Calculated properties

[r2SCAN+rVV10] EuPb3Cl8 [R-3m] (remark: the crystal is unstable): energy to give off Cl2 = 4.01 eV per molecule
[r2SCAN+rVV10] CuNaRb2Cl6 [Fm-3m]: energy to give off Cl2 = 0.61 eV per molecule, mass that the first step gives off as Cl2 = 7.5 %
[r2SCAN+rVV10] Fe2Cs3Cl9 [P63/mmc]: energy to give off Cl2 = 3.16 eV per molecule, mass that the first step gives off as Cl2 = 8.5 %
[r2SCAN+rVV10] antifluorite potassium hexachloropalladate(IV): energy to give off Cl2 = 1.57 eV per molecule, mass that the first step gives off as Cl2 = 17.8 %